Relaxed structures from a DFT study of Mg on Si's site next to a vacancy of O in SiO2 (P3221)

They can include metastable forms and reference structures, such as a clean host or a free molecule. Learned potentials proposed many of the starting structures, and made any amorphous part.

A periodic cell (MgO95Si47, charge -2), relaxed in HSE06:
143
Lattice="-12.2981 4.2602 0 -2.4596 -12.7805 0 7.3788 4.2602 10.8321" pbc="T T T"
Si -6.039 -10.508 0.016
Si -8.501 -6.284 0.043
O -7.007 -6.026 0.608
O -2.162 -6.001 0.637
O -11.693 -5.773 0.567
O -7.101 2.522 0.627
O -4.62 -10.273 0.694
O -9.564 -1.792 0.651
O -4.641 -1.777 0.66
O -12.014 2.48 0.657
O -7.098 -2.508 1.143
O -2.178 -2.495 1.148
O -9.544 1.76 1.133
O -4.641 1.786 1.136
O -4.581 -6.758 1.184
O -12.018 -2.516 1.169
O -9.394 -6.775 1.281
O -2.127 -10.951 1.39
Si -10.938 -6.439 1.748
Si -6.043 -6.521 1.8
Si -1.181 -6.531 1.798
Si -8.545 -2.266 1.805
Si -3.624 -2.267 1.813
Si -10.984 2.014 1.798
Si -6.09 2.031 1.779
Si -3.585 -10.763 1.865
O -1.719 -7.902 2.436
O -11.527 -7.836 2.366
O -6.599 0.646 2.426
O -6.586 -7.885 2.46
O -4.12 -3.653 2.466
O -9.038 -3.636 2.476
O -11.489 0.626 2.453
O -1.778 0.655 2.485
O -8.452 -1.126 2.942
O 1.403 -1.129 2.95
O -6.012 3.142 2.946
O -3.689 -9.621 3.046
O -5.997 -5.398 2.963
O -1.08 -5.399 2.95
O -3.578 -1.161 2.981
O -10.836 -5.469 3.071
Si -9.956 4.309 3.533
Si -7.53 -8.512 3.606
Si -2.65 -8.537 3.596
Si -9.951 -4.279 3.645
Si -5.068 -4.264 3.622
Si -0.14 -4.263 3.593
Si -7.511 0.008 3.593
Si -2.665 0.001 3.631
O -3.507 -7.337 4.245
O -6.001 -3.117 4.248
O -1.068 -3.112 4.228
O -8.448 1.135 4.248
O -8.454 -7.378 4.274
O -10.901 -3.136 4.27
O -3.63 1.089 4.323
O 1.401 1.116 4.285
O -1.696 -9.157 4.749
O -6.558 -0.621 4.727
O -8.994 3.66 4.671
O -4.16 -4.884 4.801
O 0.772 -4.897 4.759
O -8.976 -4.846 4.805
O -1.718 -0.633 4.777
O -4.148 3.618 4.759
Si -8.52 -6.256 5.43
Si -3.621 -6.265 5.43
Si 1.305 -6.268 5.418
Si -6.084 -2 5.418
Si -1.18 -2.01 5.403
Si -3.665 2.245 5.446
Si -8.532 2.291 5.373
Si 1.284 2.252 5.408
O -7.067 -6.068 6.085
O -2.182 -5.998 6.1
O -4.636 -1.789 6.082
O -9.56 -1.744 6.07
O 0.258 -1.742 6.069
O -7.098 2.526 6.057
O -2.205 2.468 6.089
O 2.716 2.52 6.098
O -4.624 -6.855 6.543
O -2.179 -2.555 6.534
O -7.129 -2.481 6.528
O 2.718 -2.442 6.501
O 0.277 -6.768 6.557
O -4.665 1.795 6.618
O 0.262 1.755 6.559
O -7.103 6.049 6.565
Si -6.059 -6.599 7.23
Si -1.157 -6.511 7.232
Si -3.625 -2.339 7.222
Si 1.293 -2.236 7.203
Si -6.143 1.974 7.247
Si -1.181 1.981 7.234
Si 3.75 2.027 7.23
Si -8.543 -2.208 7.253
O 3.225 -7.879 7.848
O -4.086 -3.758 7.799
O -6.657 0.6 7.844
O -4.155 4.795 7.841
O -1.674 -7.895 7.874
O 0.778 -3.611 7.86
O -1.677 0.608 7.905
O 3.259 0.64 7.885
O -5.938 -5.535 8.402
O -1.045 -5.405 8.394
O 3.78 -5.343 8.373
O -3.492 -1.212 8.369
O 1.383 -1.117 8.36
O -6.074 3.109 8.403
O -1.083 3.12 8.377
O 3.831 3.144 8.386
Si 2.327 -8.5 9.023
Si -0.12 -4.253 9.037
Si -5.124 -4.243 8.984
Si 2.32 0.002 9.032
Si -5.09 4.215 9.022
Si -0.156 4.264 9.026
Si -2.604 -0.069 9.056
Si -7.428 -0.09 9.181
O -6.084 -3.112 9.411
O 3.827 -3.098 9.635
O 1.391 -7.379 9.695
O -1.068 -3.142 9.706
O -3.544 1.08 9.683
O 1.376 1.147 9.66
O -5.986 5.38 9.679
O -1.083 5.404 9.668
O -4.158 -4.86 10.16
O 0.827 -4.873 10.179
O -1.624 -0.652 10.195
O 3.225 -0.615 10.21
O -4.149 3.577 10.168
O 0.777 3.635 10.184
O 5.704 3.617 10.167
Mg -6.074 -1.759 10.736
Si 3.769 -2.023 10.806
Si -3.636 2.202 10.83
Si 1.293 2.253 10.827
Si 6.223 2.252 10.825
Si -1.179 6.56 10.801

A periodic cell (MgO95Si47), relaxed in HSE06:
143
Lattice="-12.2981 4.2602 0 -2.4596 -12.7805 0 7.3788 4.2602 10.8321" pbc="T T T"
Mg -13.297 -6.41 0.038
Si -6.107 -1.932 0.043
Si -6.115 -10.511 0.064
Si -8.526 -6.304 0.07
O -2.186 -6.167 0.458
O -7.021 -6.042 0.603
O -12.039 2.545 0.644
O -7.129 2.593 0.638
O -4.69 -10.236 0.715
O -11.657 -5.934 0.71
O -9.599 -1.784 0.691
O -4.668 -1.715 0.727
O -4.608 -6.763 1.148
O -12.06 -2.57 1.117
O -2.204 -2.479 1.123
O -9.571 1.809 1.132
O -7.125 -2.486 1.162
O -4.702 1.748 1.177
O -2.225 -10.97 1.344
O -9.345 -6.909 1.313
Si -1.233 -6.583 1.709
Si -6.067 -6.536 1.805
Si -8.574 -2.278 1.831
Si -3.631 -2.269 1.837
Si -11.028 2.018 1.774
Si -6.15 2.06 1.798
Si -3.666 -10.77 1.869
Si -10.857 -6.602 1.868
O -1.774 -7.938 2.375
O -4.141 -3.676 2.434
O -11.534 0.609 2.376
O -1.83 0.626 2.444
O -6.733 0.702 2.441
O -11.462 -7.988 2.525
O -6.574 -7.914 2.457
O -9.066 -3.663 2.476
O -1.18 -5.386 2.797
O -5.998 -5.42 2.967
O -8.478 -1.158 2.998
O 1.326 -1.161 2.969
O -6.035 3.148 2.983
O -3.705 -9.662 3.075
O -3.523 -1.238 3.072
O -10.725 -5.629 3.161
Si -0.193 -4.315 3.49
Si -2.667 -8.551 3.581
Si -7.512 -8.524 3.617
Si -5.061 -4.284 3.616
Si -7.523 -0.031 3.623
Si -10.044 4.242 3.614
Si -9.936 -4.343 3.656
Si -2.596 -0.056 3.659
O -3.522 -7.343 4.209
O -11.021 -3.286 4.214
O -1.066 -3.173 4.214
O -8.411 -7.376 4.294
O -5.99 -3.143 4.268
O 1.356 1.124 4.285
O -8.458 1.035 4.432
O -3.539 1.014 4.403
O 0.721 -5.013 4.619
O -1.689 -9.141 4.729
O -1.529 -0.651 4.732
O -6.477 -0.621 4.693
O -4.119 3.573 4.746
O -4.133 -4.889 4.785
O -8.928 -4.811 4.835
O -9.28 3.516 4.886
Si 1.241 -6.37 5.302
Si -3.595 -6.275 5.402
Si -8.475 -6.238 5.434
Si -6.017 -1.999 5.404
Si -1.063 -2.05 5.365
Si -8.482 2.27 5.431
Si 1.289 2.278 5.406
Si -3.6 2.225 5.451
O -9.556 -1.879 5.831
O -2.138 -6.029 6.042
O 0.457 -1.918 5.987
O 2.748 2.519 6.047
O -7.058 2.733 5.982
O -7.019 -6.06 6.078
O -4.567 -1.813 6.071
O -2.182 2.475 6.155
O -4.574 -6.858 6.539
O -7.102 -2.371 6.536
O 0.311 -6.767 6.555
O -2.046 -2.476 6.557
O -4.658 1.787 6.604
O 0.301 1.8 6.594
O -7.067 6.074 6.568
O 2.976 -2.628 6.876
Si -8.594 -2.206 7.08
Si -6.005 -6.578 7.217
Si -1.14 -6.511 7.209
Si -3.525 -2.317 7.208
Si 3.779 2.086 7.201
Si -6.094 2.163 7.161
Si 1.305 -2.234 7.298
Si -1.136 2.01 7.291
O -6.889 0.838 7.668
O -3.946 -3.756 7.779
O -1.652 -7.867 7.902
O 3.246 -7.752 7.904
O 3.293 0.716 7.908
O -4.101 4.833 7.87
O 3.522 -5.148 8.036
O 0.871 -3.589 8.002
O -1.588 0.621 7.971
Si 3.885 -3.614 8.098
O -1.039 -5.357 8.33
O 1.412 -1.008 8.303
O 3.839 3.239 8.32
O -5.889 -5.475 8.355
O -3.452 -1.181 8.353
O -6.047 3.189 8.382
O -1.061 3.155 8.426
Si -5.053 -4.199 8.906
Si 2.307 -8.432 9.025
Si 2.317 0.127 9.039
Si -5.053 4.283 9.043
Si -0.167 -4.251 9.083
Si -2.571 -0.05 9.076
Si -0.152 4.323 9.059
O -5.997 -3.003 9.243
O 3.529 -2.985 9.503
O 1.35 -7.335 9.702
O -1.11 -3.1 9.67
O -3.54 1.102 9.661
O 1.367 1.247 9.671
O -5.98 5.433 9.669
O -1.088 5.486 9.655
O -4.201 -4.784 10.185
O 3.196 -0.535 10.219
O -4.165 3.594 10.192
O 5.68 3.666 10.156
O 0.724 -4.87 10.259
O -1.684 -0.657 10.279
O 0.757 3.718 10.252
Si 3.677 -1.968 10.773
Si -3.646 2.207 10.829
Si 6.197 2.301 10.818
Si -1.204 6.621 10.805

A periodic cell (MgO95Si47, charge +2), relaxed in HSE06:
143
Lattice="-12.2981 4.2602 0 -2.4596 -12.7805 0 7.3788 4.2602 10.8321" pbc="T T T"
Si -11.035 -1.959 0.011
Si -6.087 -2.014 0.022
Si -5.961 -10.501 0.095
Si -8.544 2.092 0.123
O -2.175 -6.244 0.394
O -4.44 -10.362 0.639
O -7.051 -5.98 0.618
O -11.991 2.428 0.581
O -4.649 -1.763 0.694
O -9.61 -1.644 0.698
O -7.061 2.316 0.711
O -9.362 -7.181 1.003
O -4.61 -6.78 1.081
O -7.15 -2.553 1.11
Si -12.686 -6.883 1.181
O -12.062 -2.483 1.151
O -2.156 -2.444 1.203
O -4.501 1.939 1.333
O -9.56 1.814 1.355
O -1.93 -10.886 1.527
O -11.719 -5.543 1.575
Si -1.267 -6.554 1.701
Si -6.047 -6.493 1.753
Si -8.578 -2.237 1.776
Si -3.617 -2.234 1.837
Si -11.104 1.891 1.813
Si -3.507 -10.756 1.902
Si -6.007 2.036 1.873
O -12.026 -8 2.267
O -6.514 -7.883 2.449
O 0.696 -3.772 2.394
O -9.213 -3.603 2.379
O -1.82 -7.859 2.464
O -4.132 -3.616 2.46
O -1.54 0.599 2.474
Mg -9.976 -7.633 2.65
O -6.437 0.713 2.666
O -10.935 -5.713 2.782
O -1.319 -5.355 2.786
O -8.358 -1.136 2.94
O -6.113 3.337 2.909
O -3.654 -9.62 3.039
O -5.951 -5.422 2.953
O -3.503 -1.113 2.989
O 1.051 -1.308 3.05
Si -10.154 -4.34 3.431
Si -0.292 -4.368 3.529
Si -7.416 -8.495 3.605
Si -5.05 -4.262 3.607
Si 1.964 -0.133 3.602
Si -2.498 -0.027 3.613
Si -2.688 -8.487 3.671
Si -7.441 -0.047 3.669
O -11.248 -3.376 4.085
O -8.436 -7.355 4.224
O -3.411 1.135 4.247
O -6.042 -3.171 4.26
O -1.116 -3.206 4.276
O -8.444 1.042 4.36
O 1.215 1.041 4.356
O -3.591 -7.405 4.452
O 0.614 -5.118 4.635
O -9.241 -4.999 4.585
O -9.163 3.55 4.597
O -1.681 -9.177 4.733
O -4.084 -4.841 4.752
O -6.554 -0.671 4.845
O -1.566 -0.67 4.767
O -4.103 3.6 4.757
Si 1.115 -6.511 5.254
Si -8.46 2.297 5.33
Si -8.548 -6.193 5.413
Si -1.113 -2.07 5.412
Si -3.544 2.222 5.408
Si 1.262 2.254 5.443
Si -3.638 -6.181 5.513
Si -6.074 -2.086 5.45
O -9.644 -2.127 5.727
O -7.033 2.78 5.86
O 0.427 -1.914 5.983
O 2.766 2.461 5.984
O -2.178 -5.954 6.148
O -7.162 -5.809 6.13
O -4.618 -1.926 6.096
O -2.155 2.47 6.157
O 0.213 -6.941 6.515
O -4.657 1.72 6.466
O -7.092 6.037 6.535
O -7.158 -2.521 6.568
O -2.095 -2.453 6.628
O -4.691 -6.457 6.705
O 0.327 1.804 6.661
O 3 -2.539 6.764
Si -8.677 -2.255 7.01
Si -6.058 2.202 7.046
Si 3.758 2.052 7.193
Si -1.169 -6.542 7.258
Si 1.322 -2.265 7.253
Si -3.561 -2.21 7.278
Si -1.136 1.968 7.31
Si -6.126 -6.156 7.366
O -6.88 0.924 7.607
O 3.504 -5.098 7.803
O 3.259 0.669 7.847
O 1.031 -3.704 7.866
O -1.805 -7.84 7.953
O 3.178 -7.706 7.973
Si 3.895 -3.585 7.992
O -1.572 0.573 7.961
O -4.14 5.246 8.043
O -3.993 -3.5 8.126
O -5.907 3.301 8.18
O 1.412 -1.081 8.302
O -3.586 -0.978 8.299
O 3.837 3.203 8.314
O -0.881 -5.434 8.386
O -6.047 -4.973 8.498
O -1.099 3.068 8.47
Si 0.027 -4.286 9.028
Si 2.319 0.065 9.009
Si -5.071 4.385 9.03
Si 2.278 -8.469 9.068
Si -2.587 0 9.086
Si -0.189 4.214 9.115
Si -4.884 -4.13 9.295
O 3.518 -3.022 9.42
O -0.844 -3.035 9.484
O -3.492 1.18 9.705
O 1.371 1.171 9.653
O -6.147 5.36 9.715
O 1.324 -7.423 9.832
O -1.214 5.172 9.886
O -3.986 -5.102 10.173
O 0.939 -4.868 10.227
O 3.244 -0.569 10.163
O 0.831 3.645 10.223
O 5.718 3.637 10.154
O -4.192 3.659 10.16
O -1.775 -0.741 10.252
O -5.303 -3.016 10.446
Si 3.691 -2.017 10.701
Si -1.123 -2.12 10.807
Si 6.184 2.258 10.829

A periodic cell (MgO95Si47, charge +1, net moment 1 μB), relaxed in HSE06:
143
Lattice="-12.2981 4.2602 0 -2.4596 -12.7805 0 7.3788 4.2602 10.8321" pbc="T T T"
Si -6.038 -10.503 0.047
Si -11.025 -2.013 0.048
Si -6.103 -2.038 0.047
Si -8.535 2.133 0.132
O -2.118 -6.185 0.431
O -6.855 -5.892 0.534
O -4.548 -10.328 0.638
O -12.015 2.476 0.61
O -4.661 -1.804 0.717
O -9.595 -1.708 0.723
O -7.085 2.356 0.771
O -9.027 -7.234 0.947
Si -12.975 -6.999 0.927
O -11.814 -5.847 0.875
O -4.519 -6.782 1.113
O -7.147 -2.568 1.152
O -12.035 -2.54 1.193
O -2.169 -2.456 1.183
O -9.595 1.813 1.317
O -4.551 1.843 1.253
O -2.11 -10.86 1.443
Si -1.234 -6.587 1.734
Si -5.979 -6.486 1.747
Si -8.578 -2.281 1.837
Si -11.124 1.893 1.819
Si -3.646 -10.739 1.905
Si -3.615 -2.253 1.855
Si -6.007 2.017 1.904
Mg -10.47 -6.967 1.984
O -12.238 -8.007 2.102
O -6.514 -7.867 2.386
O -1.816 -7.919 2.422
O 0.664 -3.781 2.369
O -9.162 -3.628 2.486
O -4.078 -3.637 2.517
O -1.635 0.613 2.495
O -6.448 0.641 2.612
O -1.267 -5.429 2.869
O -5.909 -5.423 2.962
O -8.387 -1.138 2.969
O -3.527 -1.13 3.01
O -5.987 3.211 2.998
O -3.711 -9.615 3.056
O -10.907 -5.602 3.15
O 1.035 -1.342 3.08
Si 1.947 -0.117 3.544
Si -2.689 -8.508 3.644
Si -7.431 -8.443 3.573
Si -0.279 -4.36 3.553
Si -10.076 -4.325 3.628
Si -5.028 -4.271 3.651
Si -7.442 -0.05 3.662
Si -2.559 -0.024 3.656
O -8.346 -7.28 4.23
O -11.125 -3.242 4.208
O -5.998 -3.156 4.296
O -1.136 -3.189 4.256
O -8.402 1.082 4.34
O -3.467 1.136 4.295
O 1.207 1.058 4.311
O -3.565 -7.374 4.368
O -9.21 3.56 4.566
O -1.707 -9.179 4.737
O 0.654 -4.998 4.705
O -4.025 3.687 4.71
O -4.108 -4.858 4.835
O -9.053 -4.808 4.809
O -6.554 -0.663 4.846
O -1.611 -0.675 4.798
Si 1.195 -6.375 5.34
Si -8.456 2.346 5.298
Si -8.496 -6.187 5.422
Si -1.138 -2.081 5.422
Si 1.266 2.246 5.419
Si -3.549 2.308 5.39
Si -3.61 -6.231 5.502
Si -6.047 -2.056 5.472
O -9.575 -1.928 5.823
O -7.061 2.857 5.883
O 0.392 -1.921 6.015
O 2.748 2.456 6.001
O -2.143 -6.005 6.121
O -4.596 -1.837 6.121
O -2.143 2.495 6.135
O -7.083 -5.931 6.155
O -4.656 1.862 6.483
O -7.075 6.027 6.523
O 0.294 -6.813 6.606
O -7.101 -2.489 6.618
O -2.122 -2.519 6.623
O 0.319 1.777 6.631
O -4.614 -6.649 6.693
O 3.013 -2.543 6.741
Si -6.087 2.248 7.047
Si -8.613 -2.213 7.077
Si 1.348 -2.274 7.242
Si 3.779 2.048 7.173
Si -1.14 -6.501 7.279
Si -6.072 -6.401 7.325
Si -3.573 -2.25 7.298
Si -1.134 1.987 7.289
O -6.868 0.91 7.525
O 1.099 -3.738 7.835
O 3.278 0.682 7.87
O -1.72 -7.81 8.004
O 3.227 -7.715 7.967
O 3.584 -5.105 7.958
Si 3.927 -3.566 7.998
O -1.602 0.603 7.952
O -4.103 4.989 7.97
O -4.126 -3.559 8.053
O 1.46 -1.095 8.301
O -6.012 3.24 8.29
O 3.854 3.212 8.285
O -0.965 -5.324 8.365
O -3.503 -1.089 8.398
O -1.061 3.106 8.436
O -6.011 -5.277 8.495
Si 2.284 -8.458 9.037
Si 0.033 -4.237 8.982
Si 2.339 0.068 9.024
Si -2.549 -0.012 9.114
Si -0.158 4.236 9.122
Si -5.075 4.308 9.055
Si -4.967 -4.28 9.213
O 3.598 -2.95 9.417
O -0.721 -2.885 9.361
O 1.314 -7.385 9.741
O -3.494 1.14 9.722
O 1.362 1.156 9.665
O -6.067 5.401 9.688
O -1.176 5.23 9.865
O -3.949 -5.028 10.196
O 0.864 -4.853 10.213
O -5.735 -3.279 10.248
O 3.268 -0.536 10.197
O -4.21 3.605 10.211
O 0.814 3.625 10.25
O 5.679 3.653 10.167
O -1.666 -0.673 10.284
Si -0.928 -2.046 10.747
Si 3.751 -1.978 10.725
Si 6.181 2.277 10.824

A periodic cell (MgO95Si47, charge +2, net moment 2 μB), relaxed in HSE06:
143
Lattice="-12.2981 4.2602 0 -2.4596 -12.7805 0 7.3788 4.2602 10.8321" pbc="T T T"
Si -13.393 -6.254 0.002
Si -1.107 -2.024 0.03
Si -8.505 2.22 0.007
O -2.163 -6.149 0.431
O -4.599 -10.304 0.611
O -11.931 -6.063 0.631
O -7.043 -6.063 0.596
O -4.46 -1.932 0.588
O -9.492 -1.799 0.649
O -11.973 2.695 0.559
O -7.09 2.489 0.71
O -2.125 -10.997 1.145
O -9.481 -6.857 1.11
O -9.566 1.727 1.134
O -4.596 -6.783 1.153
O -11.998 -2.391 1.17
O -6.97 -2.432 1.181
O -4.609 1.799 1.164
O -1.933 -2.657 1.477
Si -1.21 -6.479 1.68
Si -10.988 2.128 1.725
Si -3.578 -10.733 1.781
Si -10.923 -6.591 1.766
Si -6.058 -6.53 1.783
Si -8.451 -2.253 1.79
Si -6.05 2.018 1.848
Si -3.607 -2.255 1.896
O 0.512 -3.447 2.267
O -11.466 -7.945 2.436
O -8.902 -3.675 2.421
O -6.577 -7.877 2.485
O -1.649 -7.766 2.514
O -6.528 0.621 2.507
O -1.62 0.684 2.482
O -4.031 -3.622 2.588
O -1.361 -5.169 2.657
Si -1.022 -3.623 2.687
O -3.522 -9.573 2.893
O -10.812 -5.464 2.909
O -5.99 -5.354 2.888
O 1.381 -1.103 2.942
O -3.506 -1.035 2.907
O -8.443 -1.14 2.967
O -5.983 3.14 3.002
Si -9.931 -4.28 3.519
Si -7.531 -8.478 3.641
Si -2.61 -8.462 3.607
Si -5.1 -4.265 3.642
Si -7.503 0 3.629
Si -2.602 0.117 3.619
Si -9.966 4.284 3.605
O -10.873 -3.024 3.887
O -1.36 -3.004 4.102
O -8.479 -7.319 4.241
O -6.027 -3.083 4.209
O -8.479 1.13 4.235
O -3.555 1.24 4.241
O 1.393 1.175 4.212
O -3.576 -7.359 4.272
O -1.699 -9.119 4.758
O -4.25 -4.897 4.846
O -9.111 -4.825 4.796
O -6.647 -0.64 4.839
O -1.723 -0.535 4.806
O -9.07 3.637 4.775
O -4.166 3.708 4.838
Mg 1.389 -5.988 5.21
Si -8.577 -6.221 5.418
Si -6.093 -2.028 5.427
Si -1.25 -1.965 5.359
Si -8.551 2.251 5.402
Si 1.275 2.273 5.389
Si -3.716 -6.285 5.456
Si -3.643 2.315 5.452
O 0.261 -1.908 5.896
O 2.722 2.522 6.044
O -7.126 -5.961 6.066
O -2.276 -5.995 6.129
O -4.647 -1.789 6.079
O -7.119 2.481 6.086
O -2.198 2.536 6.124
O -9.416 -1.738 6.296
O 0.177 -6.653 6.45
O -2.188 -2.511 6.538
O 2.706 -2.55 6.51
O 0.261 1.739 6.523
O -4.707 -6.817 6.603
O -7.058 -2.646 6.578
O -4.655 1.757 6.577
O -7.117 6.046 6.574
Si 1.246 -2.292 7.125
Si -6.155 -6.499 7.234
Si -1.231 -6.532 7.23
Si -3.627 -2.284 7.231
Si -6.106 1.972 7.233
Si -1.165 1.981 7.233
Si 3.712 1.994 7.194
Si -8.435 -2.413 7.38
O -1.688 -7.939 7.84
O 0.756 -3.689 7.769
O 3.2 0.599 7.811
O -4.117 -3.678 7.865
O -6.625 0.579 7.858
O -1.692 0.594 7.857
O -4.281 4.931 7.874
O -8.985 -3.79 8.012
O 1.279 -1.137 8.246
O -1.058 -5.456 8.412
O -6.035 -5.39 8.398
O -3.541 -1.173 8.39
O -1.022 3.044 8.442
O -6.032 3.07 8.419
O 3.757 3.092 8.381
O 4.012 -5.615 8.571
Si 2.26 -0.059 8.941
Si -5.055 -4.279 9.032
Si -0.118 -4.276 8.993
Si -2.603 -0.031 9.032
Si -5.089 4.204 9.049
Si -0.082 4.197 9.048
Si 2.227 -8.594 9.085
Si -7.471 -0.058 9.07
O 3.742 -3.273 9.628
O -1.053 -3.126 9.6
O 1.349 -7.388 9.669
O -5.965 -3.112 9.67
O -3.535 1.094 9.711
O 1.373 1.072 9.67
O -1.005 5.325 9.727
O -6.027 5.282 9.84
O 0.83 -4.874 10.147
O 3.186 -0.746 10.065
O -4.054 3.621 10.134
O -4.123 -4.94 10.171
O -1.658 -0.652 10.184
O -6.479 -0.568 10.236
O 0.946 3.607 10.153
O 5.438 3.483 10.356
Si 3.709 -2.107 10.735
Si 1.313 -6.253 10.825
Si -1.122 -2.038 10.792
Si -3.573 2.248 10.829
Si 1.402 2.21 10.801

A periodic cell (MgO95Si47), relaxed in HSE06:
143
Lattice="-12.2981 4.2602 0 -2.4596 -12.7805 0 7.3788 4.2602 10.8321" pbc="T T T"
Si -13.395 -6.246 0.013
Si -1.104 -1.998 0.01
Si -8.52 2.217 0.03
O -2.177 -6.147 0.409
O -4.632 -10.27 0.625
O -7.057 -6.037 0.621
O -4.463 -1.926 0.566
O -9.487 -1.821 0.65
O -11.978 2.725 0.56
O -11.939 -6.068 0.656
O -7.102 2.467 0.733
O -2.149 -10.975 1.147
O -9.494 -6.866 1.117
O -4.609 -6.775 1.134
O -6.966 -2.483 1.136
O -12.022 -2.378 1.115
O -9.578 1.778 1.182
O -4.619 1.792 1.172
O -1.944 -2.636 1.454
Si -1.216 -6.474 1.658
Si -11.013 2.154 1.74
Si -3.6 -10.703 1.779
Si -10.925 -6.587 1.795
Si -6.06 -6.519 1.787
Si -8.445 -2.325 1.787
Si -3.615 -2.241 1.877
Si -6.055 2.002 1.869
O 0.489 -3.43 2.246
O -11.48 -7.955 2.448
O -8.866 -3.764 2.357
O -6.572 -7.875 2.48
O -1.674 -7.76 2.483
O -6.508 0.613 2.55
O -1.627 0.708 2.486
O -1.398 -5.156 2.614
O -4.049 -3.597 2.581
Si -1.035 -3.622 2.676
O -3.54 -9.55 2.898
O -10.808 -5.484 2.933
O -5.959 -5.365 2.909
O -8.372 -1.189 2.932
O -3.508 -1.016 2.882
O 1.332 -1.08 2.96
O -5.981 3.147 3.004
Si -9.973 -4.208 3.484
Si -7.531 -8.465 3.637
Si -2.613 -8.44 3.604
Si -2.603 0.119 3.617
Si -9.973 4.275 3.621
Si -5.087 -4.259 3.661
Si -7.49 -0.058 3.655
O -10.917 -3.012 3.821
O -1.39 -2.993 4.081
O -8.467 -7.303 4.233
O -6.03 -3.108 4.248
O -8.459 1.094 4.239
O -3.552 1.239 4.249
O 1.398 1.164 4.247
O -3.57 -7.344 4.281
O -1.7 -9.123 4.735
O -4.196 -4.878 4.837
O -9.121 -4.792 4.763
O -1.724 -0.543 4.798
O -9.085 3.587 4.771
O -4.163 3.71 4.83
O -6.603 -0.665 4.858
Mg 1.46 -6.418 5.448
Si -8.584 -6.168 5.383
Si -1.242 -1.976 5.352
Si -8.566 2.199 5.408
Si 1.277 2.292 5.396
Si -3.657 -6.259 5.475
Si -6.067 -2.052 5.48
Si -3.648 2.32 5.454
O 0.273 -1.915 5.869
O -7.129 -5.936 6.048
O -4.562 -1.789 6.014
O -2.231 -5.984 6.126
O -9.198 -1.682 6.12
O -7.139 2.468 6.102
O -2.208 2.537 6.137
O 2.718 2.537 6.054
O 2.698 -2.577 6.528
O 0.256 1.773 6.534
O -7.112 6.061 6.542
O -4.702 -6.781 6.587
O -2.149 -2.511 6.559
O -4.665 1.767 6.573
O -6.886 -2.657 6.724
O 0.234 -6.716 6.755
Si 1.226 -2.331 7.12
Si -6.15 -6.469 7.208
Si -3.608 -2.284 7.215
Si -6.115 1.974 7.242
Si -1.172 1.983 7.247
Si 3.729 2.01 7.184
Si -1.207 -6.517 7.279
Si -8.398 -2.349 7.278
O 0.685 -3.686 7.786
O -1.682 0.576 7.844
O 3.223 0.6 7.787
O -1.83 -7.903 7.854
O -9.003 -3.736 7.935
O -4.115 -3.662 7.867
O -6.607 0.589 7.887
O -4.274 4.954 7.852
O 1.279 -1.134 8.208
O -6.035 -5.38 8.393
O -3.539 -1.168 8.378
O -6.019 3.094 8.409
O 3.785 3.091 8.379
O -1.247 -5.41 8.486
O -1.064 3.014 8.482
O 4.032 -5.637 8.571
Si 2.266 -0.063 8.9
Si 2.254 -8.547 9.024
Si -5.053 -4.272 9.028
Si -0.208 -4.299 8.991
Si -2.602 -0.032 9.026
Si -5.063 4.221 9.034
Si -7.477 -0.091 9.066
Si -0.136 4.196 9.069
O 3.736 -3.294 9.624
O -1.062 -3.09 9.619
O 1.393 1.08 9.624
O 1.355 -7.405 9.695
O -5.952 -3.123 9.705
O -3.531 1.109 9.679
O -5.999 5.287 9.843
O -1.08 5.267 9.813
O 3.18 -0.76 10.03
O 0.769 -4.889 10.14
O -4.018 3.631 10.104
O 0.93 3.602 10.142
O -4.119 -4.955 10.157
O -6.469 -0.559 10.246
O -1.674 -0.637 10.196
O 5.477 3.508 10.296
Si 3.701 -2.118 10.712
Si 1.288 -6.251 10.816
Si -1.135 -2.023 10.813
Si 1.396 2.202 10.775
Si -3.558 2.253 10.815
